compound, space group, system, method, remark, result
w-boron nitride, P63mc, "(10-10) slab, slab thickness = 6.6 Å", non-SCC DFTB+LJ (tight binding), -, surface energy -1.95 J/m²
NbWGe2Si2, Cm, "(010) surface, 8.2 Å film", PET-OMAD-S (machine-learned potential), -, surface energy 2.31 J/m²
CdPdO2, Pmna, -, PBEsol, -, elastic Debye temperature 220.7 K
TiPdGe, P-62m, "(10-10) surface, 7.6 Å film", PBEsol, -, mean distance to the nearest neighbour 2.532 Å; distance between the film's outermost nuclei 6.138 Å; shortest distance between two atoms 2.442 Å
PtCo2Si6, Immm, "(001) slab, slab thickness = 5.8 Å", r2SCAN, doubtful, density of states within about 0.2 eV of the Fermi level 0.370 states/eV per atom
Al5AsSb4, R3m, -, PBEsol, without LO-TO splitting, highest zone-center phonon frequency 353 cm⁻¹
Si4GeC3, P-43m, -, PBEsol, -, transverse speed of sound in a polycrystal 5.435 km/s; elastic Debye temperature 770.1 K
Mg3PbO4, I4mm, -, SevenNet-l3i5+D3(BJ) (machine-learned potential), -, formation energy -1.96 eV per atom